Simulation summary

Calculations on an O atom (of a hydroxyl; neighbours Ga at 1.89 Å (which has 5 O), In at 2.09 Å (5 O); H at 1.013 Å; 1.01 Å from the defect) at an O vacancy holding two H (charge +2; as one H on metal and a hydroxyl; the missing O was bonded to 2 In and 1 Zn; nearest metals In at 2.0 Å, In at 2.3 Å, Zn at 2.7 Å, Ga at 3.4 Å and Ga at 3.6 Å) in am-InGaZnO4 with r2SCAN ΔSCF (remark: a learned potential made the glass; the structure isn't a minimum in HSE06; without the cell's charged background, about 0.2 eV higher per unit of positive charge) yield a core-level O 1s binding-energy shift (relative to its element's mean in the defect-free film) of 1.08 eV.

Calculations on an O atom (neighbours Ga at 1.85 Å (which has 4 O), Zn at 1.91 Å (4 O), Zn at 2.05 Å (5 O), Zn at 2.08 Å (5 O)) in amorphous phase of In-Ga-Zn-O with 2:1:2 cation stoichiometry (defect-free, melt-quenched sample 3) with LAK ΔSCF on r2SCAN geometries (remark: not checked against measurements; a learned potential made the glass) yield a core-level O 1s binding-energy shift (relative to its element's mean in the defect-free film) of 0.25 eV.

Calculations on an O atom (bonded to 2 Si at 1.62 to 1.63 Å with an angle of 148°; 3.0 Å from the defect's centre; 1.1 Å into the amorphous SiO2 from the interface) at a Si dangling bond (backed by three Si, a model of the Pb1 centre) with added F (charge 0; 0.2 Å into the Si from the interface) in a stack of SiO2 on Si(001) (model 3) with HSE06 ΔSCF (remark: atoms' shifts narrowly missed their lab check; one small model of the interface) yield a core-level O 1s binding-energy shift (relative to the mean line inside the amorphous SiO2 without the defect) of -0.74 eV.

Calculations on a sulfur substitutional on oxygen in baddeleyite-type HfO2 (charge 0, on the O site with 3 Hf at 2.04 to 2.14 Å, atom: O with 3 Hf at 2.03 to 2.25 Å, 2.8 Å from the defect) with HSE06 ΔSCF on r2SCAN geometries (remark: such values missed their lab check) yield a core-level O 1s binding-energy shift (relative to the same site in the perfect crystal) of -0.30 eV and a core-level O 1s binding-energy shift (relative to the mean over O's sites in the perfect crystal) of -0.56 eV.

Calculations on an O atom (bonded to 2 Si of the surface) of reacted MoO2Cl2 (split into Cl2HMoO (with H from the slab, on Ge) and O (on Si)) on Si0.5Ge0.5(100)-(2×1), with one H on each dimer atom (coverage 0.82 per nm²) with PBEsol ΔSCF on r2SCAN+rVV10 geometries (remark: not checked against measurements; one random arrangement of the alloy; other products may be lower) yield a core-level O 1s binding-energy shift (relative to O bonded to Mo in gaseous MoO2Cl2) of -2.68 eV.

With HSE06 ΔSCF on r2SCAN geometries, we obtain for the O atom (of those within 4 Å) whose 1s level changes most at an O vacancy (charge +2) in amorphous In-Ga-Zn oxide (In:Ga:Zn = 4:2:3) (remark: not checked against measurements; a learned potential made the glass; without the cell's charged background, about 0.2 eV higher per unit of positive charge; some sites aren't minima in HSE06; some sites include a lasting rearrangement of the glass) a core-level O 1s binding-energy shift (relative to its element's mean in the defect-free film, mean over 21 sites) of 0.49 eV, a core-level O 1s binding-energy shift (relative to its element's mean in the defect-free film, lowest of 21 sites) of -1.03 eV, a core-level O 1s binding-energy shift (relative to its element's mean in the defect-free film, highest of 21 sites) of 1.54 eV, a core-level O 1s binding-energy shift (relative to its element's mean in the defect-free film, mean over the 3 sites where it's bonded to 2 In, 1 Ga and 1 Zn) of 0.84 eV and a core-level O 1s binding-energy shift (relative to its element's mean in the defect-free film, mean over the 3 sites where it's bonded to 3 In and 1 Zn) of 0.15 eV.

With HSE06 ΔSCF on r2SCAN geometries, we obtain for an O atom (neighbours Zn at 1.90 Å (which has 4 O), Zn at 1.95 Å (4 O), Zn at 2.13 Å (4 O), In at 2.15 Å (6 O); 2.44 Å from the defect) at interstitial H (charge -1; as H on metal; nearest metals Zn at 1.7 Å, Zn at 1.7 Å, Zn at 2.6 Å, Zn at 2.6 Å and Zn at 2.7 Å) in amorphous InZnO_x (In/Zn = 1/3) (remark: not checked against measurements; a learned potential made the glass; usually not the lowest form at this charge; without the cell's charged background, about 0.2 eV higher per unit of positive charge) a core-level O 1s binding-energy shift (relative to its element's mean in the defect-free film) of -0.47 eV.

With PBEsol ΔSCF on HSE06 geometries, we obtain for an O atom (bonded to 1 H at 0.96 Å and 1 Si at 1.64 Å with an angle of 112°; bonded to the added H; 2.0 Å into the amorphous SiO2 from the interface) at interstitial H (charge +1; 2.2 Å into the amorphous SiO2 from the interface) in a stack of m-phase HfO2(001) on an amorphous SiO2 layer (remark: atoms' shifts narrowly missed their lab check; one small model of the interface; includes a wider rearrangement of the stack) a core-level O 1s binding-energy shift (relative to the same atom without the defect) of 0.64 eV, an initial-state part of the O 1s shift (relative to the same atom without the defect) of 0.26 eV and a final-state (screening) part of the O 1s shift (relative to the same atom without the defect) of 0.38 eV.

Calculations on a random atom in amorphous phase of In-Ga-Zn-O with 3:2:1 cation stoichiometry (pristine structure) with LAK ΔSCF on r2SCAN geometries (remark: not checked against measurements; a learned potential made the glass) yield a core-level O 1s binding-energy shift (relative to its element's mean in the defect-free film, mean over the 4 sites where it's bonded to 2 In and 1 Ga) of -0.01 eV, a core-level O 1s binding-energy shift (relative to its element's mean in the defect-free film, mean over the 3 sites where it's bonded to 3 In and 1 Ga) of 0.07 eV, a core-level Zn 2p binding-energy shift (relative to its element's mean in the defect-free film, mean over 4 sites) of -0.02 eV, a core-level Zn 2p binding-energy shift (relative to its element's mean in the defect-free film, lowest of 4 sites) of -0.29 eV, a core-level Zn 2p binding-energy shift (relative to its element's mean in the defect-free film, highest of 4 sites) of 0.25 eV and a scatter (1σ) of the core-level Zn 2p binding-energy shift (over 4 sites) of 0.23 eV.

With PBEsol ΔSCF on r2SCAN geometries, we obtain for a zirconium interstitial in monoclinic O2Zr (charge 0, atom: O with 4 Zr at 2.14 to 2.22 Å, 2.2 Å from the defect) (remark: such values missed their lab check) a core-level O 1s binding-energy shift (relative to the same site in the perfect crystal) of 0.20 eV and a core-level O 1s binding-energy shift (relative to the mean over O's sites in the perfect crystal) of -0.02 eV.

Calculations on an O atom (in Cl3GaHHfO2; bonded to H and Ga; accepting an H bond from O) of the adsorbed product of the step Ga-O-H* + HfCl4 → Ga-O-HfCl3* + HCl (earlier: GaMe3 binds at O-H and loses Me as CH4, then H2O replaces the grafted group's Me with OH, releasing CH4 (twice)) on α-cristobalite SiO2(101) with 4.9 Q³ silanols/nm² (0.61 nm⁻² coverage) with r2SCAN ΔSCF on r2SCAN+rVV10 geometries (remark: not checked against measurements; the product may have lower forms) yield a core-level O 1s binding-energy shift (relative to O bonded to 2 H in gaseous H2O) of -2.04 eV, an initial-state part of the O 1s shift (relative to O bonded to 2 H in gaseous H2O) of 0.30 eV and a final-state (screening) part of the O 1s shift (relative to O bonded to 2 H in gaseous H2O) of -2.34 eV.

Calculations on an O atom (neighbours Ga at 1.86 Å (which has 4 O), In at 2.09 Å (6 O), In at 2.15 Å (6 O); 3.41 Å from the defect) at an O vacancy (charge +2; the missing O was bonded to 3 In and 1 Ga; nearest metals In at 2.4 Å, In at 2.4 Å, In at 2.7 Å, Ga at 3.0 Å and Ga at 3.5 Å) in amorphous In-Ga oxide (In:Ga = 3:1) with LAK ΔSCF on r2SCAN geometries (remark: not checked against measurements; a learned potential made the glass; includes a lasting rearrangement of the glass; without the cell's charged background, about 0.2 eV higher per unit of positive charge) yield a core-level O 1s binding-energy shift (relative to its element's mean in the defect-free film) of -0.08 eV.

Calculations on an O atom (neighbours In at 2.05 Å (which has 4 O), In at 2.06 Å (6 O), In at 2.07 Å (6 O); 2.53 Å from the defect) at interstitial H (charge -1; as H on metal; nearest metals Zn at 1.6 Å, In at 1.9 Å, In at 2.9 Å, Zn at 3.1 Å and In at 3.5 Å) in amorphous InZnO_x (In/Zn = 5/1) with r2SCAN ΔSCF (remark: not checked against measurements; a learned potential made the glass; usually not the lowest form at this charge; without the cell's charged background, about 0.2 eV higher per unit of positive charge) yield a core-level O 1s binding-energy shift (relative to its element's mean in the defect-free film) of -0.49 eV.

With r2SCAN ΔSCF, we obtain for a random atom in amorphous phase of In-Ga-Zn-O with 5:1:6 cation stoichiometry (pristine structure) (remark: not checked against measurements; a learned potential made the glass) a core-level O 1s binding-energy shift (relative to its element's mean in the defect-free film, mean over the 5 sites where it's bonded to 1 In and 3 Zn) of 0.15 eV, a core-level Zn 2p binding-energy shift (relative to its element's mean in the defect-free film, mean over 8 sites) of -0.06 eV, a core-level Zn 2p binding-energy shift (relative to its element's mean in the defect-free film, lowest of 8 sites) of -0.28 eV, a core-level Zn 2p binding-energy shift (relative to its element's mean in the defect-free film, highest of 8 sites) of 0.36 eV, a scatter (1σ) of the core-level Zn 2p binding-energy shift (over 8 sites) of 0.20 eV and a core-level Zn 2p binding-energy shift (relative to its element's mean in the defect-free film, mean over the 5 sites where it's bonded to 4 O) of -0.04 eV.

Calculations on an O atom (bonded to 2 Al at 1.69 to 1.71 Å with an angle of 98°; 2.9 Å from the defect's centre; 5.1 Å into the amorphous Al2O3 from the interface at the Ga face (0001) of GaN) at an O vacancy (charge +2; 4.8 Å into the amorphous Al2O3 from the interface at the Ga face (0001) of GaN) in a stack of Al2O3 on GaN(0001) with HSE06 ΔSCF (remark: atoms' shifts narrowly missed their lab check; one small model of the interface; the glass has partly ordered; includes a wider rearrangement of the stack) yield a core-level O 1s binding-energy shift (relative to the same atom without the defect) of -0.43 eV.

With LAK ΔSCF on r2SCAN geometries, we obtain for the O atom (of those within 4 Å) whose 1s level changes most at an O vacancy holding one H (charge +1) in amorphous phase of In-Ga-Zn-O with 1:1:2 cation stoichiometry (remark: not checked against measurements; a learned potential made the glass; without the cell's charged background, about 0.2 eV higher per unit of positive charge; some sites include a lasting rearrangement of the glass) a core-level O 1s binding-energy shift (relative to its element's mean in the defect-free film, mean over 17 sites) of 0.23 eV, a core-level O 1s binding-energy shift (relative to its element's mean in the defect-free film, lowest of 17 sites) of -0.94 eV and a core-level O 1s binding-energy shift (relative to its element's mean in the defect-free film, highest of 17 sites) of 0.79 eV.

Calculations on the O atom (of those within 4 Å) whose 1s level changes most at interstitial H (charge -1) in amorphous InZnO_x (In/Zn = 2/1) with HSE06 ΔSCF on r2SCAN geometries (remark: not checked against measurements; a learned potential made the glass; without the cell's charged background, about 0.2 eV higher per unit of positive charge; some sites aren't minima in HSE06; most sites probably have a lower form) yield a core-level O 1s binding-energy shift (relative to its element's mean in the defect-free film, mean over 8 sites) of -0.22 eV, a core-level O 1s binding-energy shift (relative to its element's mean in the defect-free film, lowest of 8 sites) of -0.61 eV and a core-level O 1s binding-energy shift (relative to its element's mean in the defect-free film, highest of 8 sites) of 0.11 eV.

Calculations on an O atom (bonded to C, and to Ru of the surface) of intact adsorbed EtCOOH on clean (0001) surface of ruthenium (0.99 nm⁻² coverage) with RPBE ΔSCF on r2SCAN+rVV10 geometries (remark: not checked against measurements) yield a core-level O 1s binding-energy shift (relative to O bonded to C in gaseous EtCOOH, after adding the adsorbate-free surface's work function) of -0.92 eV.

With LAK ΔSCF on r2SCAN geometries, we obtain for an O atom (of a hydroxyl; neighbours Ga at 2.00 Å (which has 3 O), Ga at 2.03 Å (5 O); H at 0.967 Å; 0.97 Å from the defect) at interstitial H (charge -1; as a hydroxyl; nearest metals Ga at 2.5 Å, Ga at 2.5 Å, Zn at 2.6 Å, Zn at 2.7 Å and Ga at 3.1 Å) in amorphous GaZnO_x (Ga/Zn = 2/1) (remark: a learned potential made the glass; metals trap two of the electrons, and in HSE06 such forms are almost never as stable as charge +1; includes a lasting rearrangement of the glass; without the cell's charged background, about 0.2 eV higher per unit of positive charge) a core-level O 1s binding-energy shift (relative to its element's mean in the defect-free film) of 0.73 eV.

Calculations on O on N's site next to interstitial H in Si2N2O in Cmc21 (charge 0, atom: O with 2 Si at 1.63 Å, part of the defect) with PBEsol ΔSCF on r2SCAN geometries (remark: such values missed their lab check) yield a core-level O 1s binding-energy shift (relative to the perfect crystal) of 0.26 eV.

With r2SCAN ΔSCF, we obtain for the carbon–hydrogen complex (C_O–H_i) in bixbyite In2O3 (charge +1, atom: O with 1 C at 1.50 Å and 2 In at 2.19 to 2.21 Å, 1.5 Å from the defect) (remark: such values missed their lab check) a core-level O 1s binding-energy shift (relative to the perfect crystal) of 1.30 eV, an initial-state part of the O 1s shift (relative to the perfect crystal) of 1.12 eV and a final-state (screening) part of the O 1s shift (relative to the perfect crystal) of 0.18 eV.

With r2SCAN ΔSCF, we obtain for an O atom (neighbours Ga at 1.85 Å (which has 3 O), Ga at 1.88 Å (4 O), Zn at 1.92 Å (3 O); 2.8 Å from the defect) at an O vacancy (charge 0; the missing O was bonded to 2 Ga and 2 Zn; nearest metals Zn at 1.7 Å, Ga at 1.8 Å, Ga at 1.8 Å, Zn at 2.6 Å and Zn at 3.1 Å) in amorphous GaZnO_x (Ga/Zn = 1/1) (remark: not checked against measurements; a learned potential made the glass) a core-level O 1s binding-energy shift (relative to its element's mean in the defect-free film) of 0.71 eV.

With r2SCAN ΔSCF, we obtain for Mg on Zn's site next to Mg on Zn's site in wurtzite ZnO in P63mc (charge 0, atom: O with 2 Mg at 1.96 Å and 2 Zn at 1.97 Å, 2.0 Å from the defect) (remark: such values missed their lab check) a core-level O 1s binding-energy shift (relative to the perfect crystal) of -0.12 eV, an initial-state part of the O 1s shift (relative to the perfect crystal) of -0.50 eV and a final-state (screening) part of the O 1s shift (relative to the perfect crystal) of 0.38 eV.

Calculations on an O atom (of a hydroxyl; neighbours Ga at 1.91 Å (which has 4 O), Ga at 1.98 Å (5 O), In at 2.50 Å (6 O); H at 0.983 Å; 0.98 Å from the defect) at interstitial H (charge +1; as a hydroxyl; nearest metals Ga at 2.4 Å, Ga at 2.5 Å, Ga at 2.8 Å, Ga at 2.8 Å and In at 3.2 Å) in amorphous In-Ga-Zn oxide (In:Ga:Zn = 2:3:1) with HSE06 ΔSCF on r2SCAN geometries (remark: a learned potential made the glass; without the cell's charged background, about 0.2 eV higher per unit of positive charge) yield a core-level O 1s binding-energy shift (relative to its element's mean in the defect-free film) of 2.08 eV.